Calculated properties

Task: estimate the AM05 result for Si substituting for Al in AlIn3P4 [P-43m] (1 in 4) (remark: doubtful: it includes the strain energy of another functional's geometry).
Answer: substitution energy 1.78 eV

Task: estimate the r²SCAN result for a 2D sheet of aluminum monotelluride.
Answer: IP 5.00 eV